At the ωB97M-V//r2SCAN+rVV10 with a CCSD(T) cluster correction level, the etch step (*O)SiF3 + HF(g) + H2O(g) → *OH + H2O(g) + SiF4(g) (HF breaking the last Si-O back bond, with H2O as the proton's relay; once the site has reacted with 1 HF) on OH-terminated α-quartz SiO₂(0001) (9.7 geminal silanols/nm²) (1.44 nm² supercell) (remark: not checked against measurements) shows a combined adsorption energy of the two reactant molecules before reaction (negative = exothermic) of -0.99 eV, a reaction energy from the separated reactants to the separated products of -0.23 eV, a ΔE_rxn (separated reactants → adsorbed products, before desorption) of -0.71 eV and a desorption energy (E_des) of both product molecules of 0.49 eV.